compound & system & functional & mean F-In bond length between it and the substrate before the kick [Å] & net atomic charge from Bader analysis of the F atom about to be kicked [e] & average Bader charge on the bonded In neighbours prior to recoil [e] \\
\hline
fluorinated cubic bixbyite In2O3(111) with 3.4 bridging F/nm² & recoil ejection of F from the surface, T = 0 K, cell area A = 1.78 nm², outward recoil ⊥ surface, outermost F bound to 2 substrate In atoms & r²SCAN & 2.25 & -0.78 & 1.98 \\